Calculated properties

formula & symmetry & theory & average phonon frequency of the Sr atoms [cm⁻¹] & average phonon frequency of the Co atoms [cm⁻¹] & average phonon frequency of the Ir atoms [cm⁻¹] & average phonon frequency of the O atoms [cm⁻¹] \\
\hline
SrCoIrO6 & P312 & r2SCAN+U & 120 & 324 & 187 & 445 \\